[LDA] Mg2Al2S2Se3 (P-3m1) (remark: doubtful: it includes the strain energy of another functional's geometry): formation energy = -1.23 eV/atom
[HSE06] ordered In₀.₅Al₀.₅P₀.₅Sb₀.₅ (P2₁/m): formation energy = -0.13 eV/atom